With GGA-PBEsol, we obtain for PaRe2Ge (No. 225) a shear modulus of 29 GPa and a Young's modulus of 83 GPa.

Calculations on Sr3AgHBrF3 (No. 44) with HSE06 yield a complexity factor of the holes in HSE06 of 2.9, a hole mass in HSE06, in the lightest direction of 0.49 mₑ, an assured complexity factor of the holes in HSE06 of 2.9 and an assured density-of-states mass of the holes in HSE06 of 1.51 mₑ.